Compound & Symmetry & System & Theory & Remark & Result \\
\hline
wurtzite AlN & P6$_3$mc & oxygen substituting for nitrogen paired with oxygen substituting for nitrogen, charge 0, atom: Al with 1 O at 1.80 Å, 2 N at 1.89 to 1.90 Å and 1 Al at 2.56 Å, 1.8 Å from the defect & r²SCAN ΔSCF & such values missed their lab check, which had only other elements & Al 2p XPS chemical shift relative to the defect-free host -0.39 eV; Al 2p BE shift due to initial-state effects, relative to the perfect lattice -0.08 eV; final-state contribution to the Al 2p core-level shift relative to the perfect crystal -0.31 eV \\
Al$_2$O$_3$/GaN(0001) & - & Al atom (bonded to 5 O at 1.76 to 2.20 Å; 3.9 Å into the amorphous Al2O3 from the interface at the N face (000-1) of GaN) in a stack & HSE06 ΔSCF & atoms' shifts narrowly missed their lab check; one small model of the interface; the glass has partly ordered; the frozen core made Al's shifts 12% off in test molecules & Al 2p XPS peak shift towards higher binding energy from the average position inside the amorphous Al$_2$O$_3$ 0.28 eV \\
Al$_2$O$_3$/InP(001) stack (In-terminated substrate) & - & Al atom (bonded to 5 O at 1.73 to 1.92 Å; 3.5 Å into the amorphous Al2O3 from the interface) in a stack & r²SCAN ΔSCF on HSE06 geometries & atoms' shifts narrowly missed their lab check; one small model of the interface; the frozen core made Al's shifts 12% off in test molecules & Al 2p XPS peak shift towards higher binding energy from the average position inside the amorphous Al$_2$O$_3$ -0.47 eV \\
HfZrO$_4$ (hafnium zirconium oxide) & Pc & aluminum substituting for zirconium paired with fluorine substituting for oxygen, polar orthorhombic phase, Hf and Zr in alternate (001) planes, charge 0, on the O site with 2 Zr at 2.04 to 2.16 Å and 1 Hf at 2.13 Å, atom: Al with 5 O at 1.90 to 1.98 Å and 1 F at 1.98 Å, part of the defect & HSE06 ΔSCF on r²SCAN geometries & such values missed their lab check, which had only other elements & Al 2p core-level binding energy shift relative to substitutional Al on the Hf site in charge state -1 0.35 eV \\
Al$_2$O$_3$/GaSb(001) stack (Ga-terminated substrate) & - & Al atom (bonded to 4 O at 1.72 to 1.81 Å; 5.8 Å into the amorphous Al2O3 from the interface) in a stack & HSE06 ΔSCF & atoms' shifts narrowly missed their lab check; one small model of the interface; the frozen core made Al's shifts 12% off in test molecules & Al 2p XPS peak shift towards higher binding energy from the average position inside the amorphous Al$_2$O$_3$ -0.07 eV \\
Al$_2$O$_3$/GaAs(001) stack (Ga-terminated substrate) & - & Al atom (bonded to 5 O at 1.75 to 1.96 Å; 5.5 Å into the amorphous Al2O3 from the interface) in a stack & PBEsol ΔSCF on HSE06 geometries & atoms' shifts narrowly missed their lab check; one small model of the interface; the frozen core made Al's shifts 12% off in test molecules & Al 2p XPS peak shift towards higher binding energy from the average position inside the amorphous Al$_2$O$_3$ -0.50 eV; initial-state component of the aluminum 2p chemical shift from the mean peak position inside the amorphous Al$_2$O$_3$ -0.43 eV; final-state contribution to the Al 2p core-level shift relative to the mean line inside the amorphous Al$_2$O$_3$ -0.07 eV \\
amorphous Al$_2$O$_3$ film on amorphous In$_3$GaZn$_2$O$_8$ & - & Al atom (bonded to 4 O at 1.72 to 1.83 Å; 1.9 Å from the defect's centre; 1.8 Å into the amorphous Al2O3 from the interface) at an O vacancy (charge +2; 0.1 Å into the amorphous In3GaZn2O8 from the interface) in a stack & HSE06 ΔSCF & atoms' shifts narrowly missed their lab check; one small model of the interface; includes a wider rearrangement of the stack; atoms move off their sites; the frozen core made Al's shifts 12% off in test molecules & Al 2p BE shift vs. the same atom without the defect 0.96 eV \\
amorphous Al$_2$O$_3$ film on amorphous InGaZn$_4$O$_7$ & - & Al atom (bonded to 4 O at 1.77 to 1.89 Å; 1.3 Å from the defect's centre; 2.1 Å into the amorphous Al2O3 from the interface) at an O vacancy with added 2 H (charge +2; 1.4 Å into the amorphous Al2O3 from the interface) in a stack & r²SCAN ΔSCF on HSE06 geometries & atoms' shifts narrowly missed their lab check; one small model of the interface; includes a wider rearrangement of the stack; the frozen core made Al's shifts 12% off in test molecules & Al 2p core-electron binding energy shift (ΔCEBE), zeroed at the interior average of the amorphous Al$_2$O$_3$ film without the defect 1.07 eV \\